Computed values

* K4ZnPAs (R3m): revPBE+D3(BJ) formation enthalpy -0.4 eV per atom
* NaTlSb2Se4 (C2/m, monoclinic): PBE+D3 formation enthalpy -0.5 eV per atom
* Ga3Al3P5As (Pmm2, orthorhombic): r²SCAN (remark: doubtful: it includes the strain energy of another functional's geometry) formation enthalpy -0.6 eV per atom
* SrPbTi2S6 (P4/mmm): PET-OMat-S (machine-learned potential) formation enthalpy -1.1 eV per atom
* Pd3HgCd3Sn intermetallic (Pm, monoclinic): GGA-PBE formation enthalpy -0.2 eV per atom
* HfZrMoN3 (hafnium zirconium molybdenum nitride) (P3m1, trigonal): r²SCAN+SOC formation enthalpy -1.3 eV per atom
* CoGe2 (cobalt germanide) (Cmce, orthorhombic): GGA-PBEsol formation enthalpy -0.2 eV per atom
* ordered Mg0.375Zn0.25Cd0.375S (Pm, monoclinic): r²SCAN formation enthalpy -1.2 eV per atom
* ordered GeS1.75Se0.25 (R3m, rhombohedral): RPBE (remark: doubtful: it includes the strain energy of another functional's geometry) formation enthalpy 0.0 eV per atom
* ordered Mg0.75Cd0.25F2 (C2/m, monoclinic): GGA-PBEsol formation enthalpy -3.2 eV per atom
* Ca2TiSnO6 (calcium titanium tin oxide) (Pmm2, orthorhombic): GGA-PBE formation enthalpy -2.6 eV per atom
* W3NbO8 (tungsten niobium oxide) (P2/m, monoclinic): r²SCAN formation enthalpy -2.2 eV per atom